Simulation summary

crystal & space group & system & method & Seebeck coefficient at 900 K (doping 1e+18 per cm³) [μV/K] & Seebeck coefficient at 900 K (doping 1e+19 per cm³) [μV/K] & Seebeck coefficient at 900 K (doping 1e+20 per cm³) [μV/K] & Seebeck coefficient at 900 K (doping 1e+21 per cm³) [μV/K] \\
\hline
strontium magnesium antimonide (SrMg5Sb4) & P-3m1 & free carriers (electrons) & HSE06+SOC & -362 & -420 & -230 & -58 \\